First-principles data

Within PBEsol on HSE06 geometries, the model's 2 Zn atoms bonded to three O in the amorphous InGaZnO4 in a stack of a-HfO2/a-InGaZnO4 stack (remark: atoms' shifts narrowly missed their lab check; one small model of the interface) is found to have an avg. initial-state Zn 2p CLS vs. mean BE in the a-InGaZnO4 interior of -0.05 eV, a min. initial-state Zn 2p CLS (vs. a-InGaZnO4 interior average) of -0.18 eV and a highest initial-state Zn 2p CLS from the average line in the interior of the amorphous InGaZnO4 of 0.08 eV.